Simulation summary

crystal, space group, theory, remark, result, observed
Y2Cu2Te, No. 187, r2SCAN meta-GGA, "metallic, and in good metals electrons carry most of the heat", electronic thermal conductivity κ_e at 300 K estimated using the Wiedemann-Franz law 16 W/(m K); ratio of bulk modulus to shear modulus 3.81; longitudinal sound velocity 4.04 km s⁻¹; shear sound velocity 1.78 km s⁻¹; Debye sound velocity v_D 2.01 km s⁻¹; characteristic Debye temperature Θ 210 K; κ_min 0.52 W/(m K), -
Fe5Co3, No. 123, r2SCAN meta-GGA, "metallic, and in good metals electrons carry most of the heat", carrier thermal conductivity LσT at 300 K calculated with PBEsol 290 W/(m K); ratio of bulk modulus to shear modulus 1.78; longitudinal sound velocity 6.52 km s⁻¹; shear sound velocity 3.70 km s⁻¹; Debye sound velocity v_D 4.11 km s⁻¹; characteristic Debye temperature Θ 543 K; κ_min 1.5 W/(m K), -
SrRhGeSi2, No. 107, r2SCAN meta-GGA, "metallic, and in good metals electrons carry most of the heat", electronic thermal conductivity κ_e at 300 K estimated using the Wiedemann-Franz law 20 W/(m K); ratio of bulk modulus to shear modulus 2.26; longitudinal sound velocity 5.27 km s⁻¹; shear sound velocity 2.78 km s⁻¹; Debye sound velocity v_D 3.11 km s⁻¹; characteristic Debye temperature Θ 348 K; κ_min 0.85 W/(m K), -
LaNi4Si, Cmmm, r2SCAN meta-GGA, "metallic, and in good metals electrons carry most of the heat", electronic thermal conductivity κ_e at 300 K estimated using the Wiedemann-Franz law 28 W/(m K); ratio of bulk modulus to shear modulus 2.56; longitudinal sound velocity 5.35 km s⁻¹; shear sound velocity 2.71 km s⁻¹; Debye sound velocity v_D 3.04 km s⁻¹; characteristic Debye temperature Θ 374 K; κ_min 1.0 W/(m K), -
ZrRh, No. 62, r2SCAN meta-GGA, "metallic, and in good metals electrons carry most of the heat", electronic thermal conductivity κ_e at 300 K estimated using the Wiedemann-Franz law 23 W/(m K); ratio of bulk modulus to shear modulus 3.32; longitudinal sound velocity 5.13 km s⁻¹; shear sound velocity 2.38 km s⁻¹; Debye sound velocity v_D 2.68 km s⁻¹; characteristic Debye temperature Θ 304 K; κ_min 0.80 W/(m K), ZrRh (phase not stated): Debye temperature 300 K (calorimetric)
YRuPdSi2, I-4m2, r2SCAN meta-GGA, "metallic, and in good metals electrons carry most of the heat", electronic thermal conductivity κ_e at 300 K estimated using the Wiedemann-Franz law 33 W/(m K); ratio of bulk modulus to shear modulus 1.73; longitudinal sound velocity 6.28 km s⁻¹; shear sound velocity 3.59 km s⁻¹; Debye sound velocity v_D 3.99 km s⁻¹; characteristic Debye temperature Θ 466 K; κ_min 1.2 W/(m K), -
β′-TiCu4, -, r2SCAN meta-GGA, "metallic, and in good metals electrons carry most of the heat", electronic thermal conductivity κ_e at 300 K estimated using the Wiedemann-Franz law 38 W/(m K); ratio of bulk modulus to shear modulus 2.86; longitudinal sound velocity 5.37 km s⁻¹; shear sound velocity 2.62 km s⁻¹; Debye sound velocity v_D 2.94 km s⁻¹; characteristic Debye temperature Θ 379 K; κ_min 1.1 W/(m K), -
HoNiGe3, Cmmm, r2SCAN meta-GGA, "metallic, and in good metals electrons carry most of the heat", electronic thermal conductivity κ_e at 300 K estimated using the Wiedemann-Franz law 25 W/(m K); ratio of bulk modulus to shear modulus 1.61; longitudinal sound velocity 4.89 km s⁻¹; shear sound velocity 2.85 km s⁻¹; Debye sound velocity v_D 3.16 km s⁻¹; characteristic Debye temperature Θ 362 K; κ_min 0.87 W/(m K), -